Q: What does PBEsol give for the (010) surface of Li4AlTaO6 [Amm2] (5.2 Å film)?
A: The electron affinity is 2.0 eV.

Q: What does r2SCAN give for the (010) face of Ge2BiSbTe5 [Cm] (6.1 Å thick layer)?
A: The electron affinity is 3.7 eV.